Crystal; System; Functional; Remark; Harmonic normal-mode frequency [cm-1]; Anharmonic wavenumber estimated from a Morse potential [cm-1]; ω_harm (D in place of H) [cm-1]
bare Mo(110); "band of the C-H stretch of CH3 bonded to Ga and Mo (the higher in wavenumber of 2 such; one mode per cell) at the reacting site after the step GaMe3 → GaMe2* + Me*, 1.1 nm² cell"; r2SCAN+rVV10; "such values missed their lab check in r2SCAN+rVV10; the product may have lower forms"; 3031; 2899; 2209